Simulation summary

Q: What does r2SCAN give for Ba2As (space group P-3m1, No. 164)?
A: The ΔHf is -1.1 eV atom⁻¹.

Task: estimate the r2SCAN result for ZnIrTi (space group P-3m1, No. 164).
Answer: ΔHf -0.7 eV atom⁻¹

Task: estimate the r2SCAN result for CoMo3B3 (space group Cmcm, No. 63).
Answer: ΔHf -0.5 eV atom⁻¹

Task: estimate the r2SCAN+rVV10 result for HfLa3Sb5 (space group P6_3/mcm, No. 193).
Answer: ΔHf -1.2 eV atom⁻¹

Task: estimate the HSEsol result for Sr3Ga2O6 (space group I4/mmm).
Answer: ΔHf -2.6 eV atom⁻¹

Q: What does r2SCAN give for Cd2RhPr (space group Cmcm, No. 63)?
A: The ΔHf is -0.5 eV atom⁻¹.

Task: estimate the HSE06 result for tetragonal Y2Ge2O7.
Answer: ΔHf -2.7 eV atom⁻¹

Task: estimate the r2SCAN+rVV10 result for AgSbSe (space group C2/m, No. 12).
Answer: ΔHf -0.1 eV atom⁻¹